Calculated properties

| formula | symmetry | system | method | result |
|---|---|---|---|---|
| PbCdTe2 | No. 166 | neutral Pb-on-Te antisite defect (Pb_Te), supercell size: 28 atoms, reference: pure elements | DFT (PBE) | defect formation energy 1.6 eV |
| 2H-MoS2 | P63/mmc | W substituting for Mo, under +0.75% of biaxial strain in the (0001) plane, 1 in 8 | r²SCAN+rVV10 | substitution energy 0.2 eV |
| rhombohedral CrCl3 | - | 2D sheet, 2 layers thick | r²SCAN+rVV10 | mean distance to the nearest neighbour 2.344 Å; height between the outermost atoms 8.440 Å; mean spacing of the layers 5.768 Å |
| Mo2SeTe3 | No. 156 | Sb at the Te position (Sb_Te) (site 3 of 3), 1/12 substitution | DFT-LDA | calculated widest gap near the Fermi level 0.407 eV; calculated gap between filled and empty levels 0.000 eV |
| In2GaAlN4 | No. 156 | - | PET-OMat-S (machine-learned potential) | volume 14 Å³/atom |
| Bi2Sb2Se3Te3 | No. 8 | Sn at the Bi position (Sn_Bi) (next to 6 Se), 1/6 substitution | DFT-LDA | calculated widest gap near the Fermi level 0.277 eV; calculated gap between filled and empty levels 0.000 eV |
| Hf2GeSiO8 | I-4m2 | neutral Hf vacancy (site 1 of 2), 36-atom cell, from the pure elements | MACE-MPA-0+D3(BJ) (machine-learned potential) | defect formation energy 18.1 eV |
| AlIn3O6 | No. 146 | - | DFT (PBE) | lattice constant a 5.381 Å; lattice constant c 14.23 Å |
| TiPtSe4 | No. 164 | - | rVV10 | density of states within about 0.4 eV of the Fermi level 0.313 states/eV per atom |
| BaSnS2 | - | (010)-cut slab, film thickness ~12 Å | DFT-LDA | ionization energy 4.0 eV |
| Ga2AlInAs2BiSb | Pm | - | DFT (PBEsol) | volume 28 Å³/atom |
| milotaite (PdSbSe) | - | (0 0 1) face, 6.3-Å-thick slab | DFT (PBEsol) | electron affinity 4.7 eV |